Compound & System & Method & Remark & E$_{seg}$,min (from a substitutional site in bulk CuAl$_{2}$, negative if bound) [eV] \\
\hline
Ta substitution for Al at the (101)[010] symmetric tilt GB in CuAl$_{2}$ (θ phase) & 0.92 nm² per solute atom & DFT (PBEsol) & not checked against measurements; a lower structure of the clean boundary exists & -0.09 \\